Simulation summary

BaCaCoWO$_6$ (space group F-43m); DFT (PBEsol); formation energy from the elements -2.35 eV atom⁻¹
BaSi2 (space group Pnma); DFT (PBEsol); formation energy from the elements -0.40 eV atom⁻¹ [lab value: formation enthalpy = -36.6 kcal/mol (298 K)]
HfZr3S6 (space group C2/m); r2SCAN meta-GGA; formation energy from the elements -1.87 eV atom⁻¹
Zn3TeSe2 (space group I212121); SevenNet-l3i5 (machine-learned potential); formation energy from the elements -0.46 eV atom⁻¹
Hf$_4$CrN$_4$ (space group I4/m); DFT (PBEsol); formation energy from the elements -1.50 eV atom⁻¹
Zr4NbC4 (space group I4/m); r2SCAN+SOC (remark: doubtful: it includes the strain energy of another functional's geometry); formation energy from the elements -0.91 eV atom⁻¹
Cu$_2$HgSnSe$_2$S$_2$ (space group Fmm2); r2SCAN meta-GGA; formation energy from the elements -0.36 eV atom⁻¹
Pt4AuCu (space group P4/mmm); vdW-DF3-opt2 (remark: doubtful: it includes the strain energy of another functional's geometry); formation energy from the elements -0.01 eV atom⁻¹